DFT results

1. In₃AlB₂N₆ (space group Cm): r2SCAN meta-GGA mean distance between the indium site and the 3 closest atoms 2.175 Å
2. InB2N3 (space group Cm): PBE+D3(BJ) mean distance between the indium site and the 3 closest atoms 2.188 Å
3. InB3N2P2 (space group P21/m): PBE+D3(BJ) mean distance between the indium site and the 3 closest atoms 2.095 Å
4. In₃B₃N₅As (space group Cm): GGA-PBEsol mean distance between the indium site and the 3 closest atoms 2.128 Å
5. BiMn₂InO₆ (space group R3): GGA-PBE (remark: doubtful) mean distance between the indium site and the 3 closest atoms 2.187 Å